Computed values

FeMoSn (space group P6_3/mmc), (0001) biaxial strain, ε = -1% by DFT-PBEsol → N(E) within ~0.2 eV of EF 0.850 states/eV per atom, largest local magnetic moment (spin contribution) 2.009 Bohr magnetons, strain energy per atom 3.708 meV per atom, mean in-plane normal stress in the tension-positive convention -3.750 GPa
lanthanum vanadite (space group Pm-3m) by PBEsol+U → N(E) within ~0.2 eV of EF 0.543 states/eV per atom
AgCo2Ru (space group P3m1) by DFT (LDA) → N(E) within ~0.2 eV of EF 0.997 states/eV per atom, ⟨vF⟩ 3.050 10⁵ m/s, DOS spin polarization near EF -4.28 %, largest local magnetic moment (spin contribution) 1.687 Bohr magnetons
CoFePd2 (space group Fm-3m) by DFT-PBE → N(E) within ~0.2 eV of EF 1.259 states/eV per atom, ⟨vF⟩ 2.582 10⁵ m/s, DOS spin polarization near EF -84.98 %, largest local magnetic moment (spin contribution) 3.254 Bohr magnetons
Fe2Ni3Pt3 (space group Pmmm) by DFT (LDA) → N(E) within ~0.2 eV of EF 0.920 states/eV per atom, DOS spin polarization near EF -58.61 %, largest local magnetic moment (spin contribution) 2.918 Bohr magnetons
GaInO2 (space group R3m) by DFT (LDA) → N(E) within ~0.2 eV of EF 0.119 states/eV per atom
N5Nb4Ta (space group R-3m), at 16 GPa by DFT-PBEsol → N(E) within ~0.2 eV of EF 0.430 states/eV per atom
As2Pd2Sr (space group I4/mmm), at 8 GPa by DFT-PBE → N(E) within ~0.2 eV of EF 0.368 states/eV per atom
GeIr2Si (space group P2_1), (001) biaxial strain, ε = +1.5% by DFT-PBE (remark: doubtful) → N(E) within ~0.2 eV of EF 0.128 states/eV per atom
Al2CoCu (space group P4/mmm) by DFT-PBE → N(E) within ~0.2 eV of EF 0.408 states/eV per atom, ⟨vF⟩ 5.254 10⁵ m/s, DOS spin polarization near EF 2.05 %, largest local magnetic moment (spin contribution) 0.483 Bohr magnetons
NNbTa (space group Cm), +1.6% biaxial strain in (001), no Poisson relaxation by LAK → N(E) within ~0.2 eV of EF 0.345 states/eV per atom
fluorite-type nickel disilicide by DFT-PBEsol → N(E) within ~0.2 eV of EF 0.298 states/eV per atom, ⟨vF⟩ 6.584 10⁵ m/s
CoMnNi6 (space group P4/mmm) by DFT (LDA) → N(E) within ~0.2 eV of EF 1.342 states/eV per atom, DOS spin polarization near EF -49.98 %, largest local magnetic moment (spin contribution) 2.972 Bohr magnetons
CGeSi2 (space group P-4m2), (001) biaxial strain, ε = +2% by GFN1-xTB (tight binding) → N(E) within ~0.2 eV of EF 0.074 states/eV per atom, strain energy per atom 7.933 meV per atom, mean in-plane normal stress in the tension-positive convention 3.920 GPa
CeNi2Si2 (space group I4/mmm), in the CeNi2As2 lattice by DFT (r2SCAN) → N(E) within ~0.2 eV of EF 1.200 states/eV per atom
Ge2HfSi2Ti (space group C2) by rSCAN → N(E) within ~0.2 eV of EF 0.328 states/eV per atom
211 MAX phase AlCHf2 by DFT (r2SCAN) → N(E) within ~0.2 eV of EF 0.282 states/eV per atom
bismuth oxytelluride (space group I4/mmm) by PW91 → N(E) within ~0.2 eV of EF 0.049 states/eV per atom
MoN4NbTi2 (space group P4/mmm) by DFT (r2SCAN) → N(E) within ~0.2 eV of EF 0.521 states/eV per atom
AsN2Th2 (space group I4/mmm), at 2 GPa by r2SCAN+rVV10 → N(E) within ~0.2 eV of EF 0.657 states/eV per atom
CoMnNiSi (space group F-43m) by rVV10 → N(E) within ~0.2 eV of EF 0.959 states/eV per atom, ⟨vF⟩ 2.802 10⁵ m/s, DOS spin polarization near EF -46.70 %, largest local magnetic moment (spin contribution) 3.125 Bohr magnetons
WP (space group P-6m2) by DFT (r2SCAN) → N(E) within ~0.2 eV of EF 0.361 states/eV per atom, ⟨vF⟩ 7.026 10⁵ m/s
LaS2 (space group P4/nmm), on the lattice of ErS2 by DFT-PBEsol → N(E) within ~0.2 eV of EF 0.166 states/eV per atom
CNTi2 (space group P-3m1), +2.25% strain applied along the [0001] axis by r2SCAN+rVV10 → N(E) within ~0.2 eV of EF 0.366 states/eV per atom, ⟨vF⟩ 4.206 10⁵ m/s
B1 hafnium mononitride, (001) biaxial strain, ε = -0.8% by DFT (r2SCAN) → N(E) within ~0.2 eV of EF 0.293 states/eV per atom, ⟨vF⟩ 11.20 10⁵ m/s, strain energy per atom 3.219 meV per atom, mean in-plane normal stress in the tension-positive convention -5.714 GPa
Ge2IrNi3Si2 (space group Pm), +3% biaxial strain in (001), no Poisson relaxation by r2SCAN+rVV10 → N(E) within ~0.2 eV of EF 0.299 states/eV per atom
V2H (space group C2/m) by PBE+rVV10L → N(E) within ~0.2 eV of EF 0.708 states/eV per atom, ⟨vF⟩ 3.462 10⁵ m/s
MoNTi (space group I4_1md), (001) biaxial strain, ε = -1.6% by DFT-PBE → N(E) within ~0.2 eV of EF 0.892 states/eV per atom, strain energy per atom 8.322 meV per atom, mean in-plane normal stress in the tension-positive convention -6.815 GPa
Mg5Pb (space group R32) by DFT-PBE → N(E) within ~0.2 eV of EF 0.435 states/eV per atom
Co2GeSi (space group Pmc2_1), +1.6% strain applied along the [100] axis by DFT (LDA) → N(E) within ~0.2 eV of EF 0.719 states/eV per atom
α-molybdenum diboride, applied [0001]–[11-20] shear of +2.25% by DFT (LDA) → N(E) within ~0.2 eV of EF 0.464 states/eV per atom, ⟨vF⟩ 6.740 10⁵ m/s, strain energy per atom 2.174 meV per atom, shearing stress (τ) 3.719 GPa
PtTe4V (space group P2/m), applied [100]–[010] shear of +6.75% by optB88-vdW → N(E) within ~0.2 eV of EF 0.621 states/eV per atom, DOS spin polarization near EF 49.69 %, largest local magnetic moment (spin contribution) 1.837 Bohr magnetons